According to PBE+U, MgMnGeO4 (space group Pnma) has a formation energy of -2.43 eV atom⁻¹.
At the PBE+D3(BJ) level, rhombohedral ordered Mg0.2Cd0.4Zn0.4S (space group R3m) shows a formation energy of -0.92 eV atom⁻¹.
At the PET-OMAD-S (machine-learned potential) level, trigonal ScInAlN3 (space group P3m1) shows a formation energy of -1.01 eV atom⁻¹.
At the r2SCAN meta-GGA level, rhombohedral Ge7Sn5 (space group R3) shows a formation energy of 0.05 eV atom⁻¹.
According to vdW-DF-C09, rhombohedral CuHV2O6 (space group R3) has a formation energy of -1.90 eV atom⁻¹.
At the MACE-MPA-0 (machine-learned potential) level, monoclinic SnMoSe4 (space group P2/m) (remark: doubtful: it includes the strain energy of another functional's geometry) shows a formation energy of -0.30 eV atom⁻¹.
According to PET-OMat-S (machine-learned potential), hexagonal MnCoSi (space group P63/mmc) has a formation energy of -0.43 eV atom⁻¹.
At the DFT (PBEsol) level, cubic MgAgZnGe (space group F-43m) shows a formation energy of 0.06 eV atom⁻¹.
At the PET-MAD-S 1.6 (machine-learned potential) level, KClF2 (space group R-3m) shows a formation energy of -1.80 eV atom⁻¹.
According to r2SCAN meta-GGA, rhombohedral NbWAl10 (space group R-3) has a formation energy of -0.23 eV atom⁻¹.
At the DFT-LDA level, trigonal ScGe2InTe5 (space group P3m1) (remark: doubtful: it includes the strain energy of another functional's geometry) shows a formation energy of -0.41 eV atom⁻¹.
According to rev-vdW-DF2, GeSb2S2Te2 (space group R3m) has a formation energy of -0.05 eV atom⁻¹.
According to DFT (PBE), monoclinic Pb2HfRuO6 (space group C2/m) has a formation energy of -1.77 eV atom⁻¹.
At the DFT (PBEsol) level, rhombohedral Ga2NAs (space group R3m) shows a formation energy of -0.11 eV atom⁻¹.
At the r2SCAN meta-GGA level, TlInPAs (space group Pmm2) shows a formation energy of -0.15 eV atom⁻¹.
According to DFT (PBEsol), AlNi (space group R-3m) has a formation energy of -0.42 eV atom⁻¹. Measurements on AlNi (cubic, Pm-3m) find a formation enthalpy of -118.4 kJ/mol, or -0.6136 eV/atom (298 K).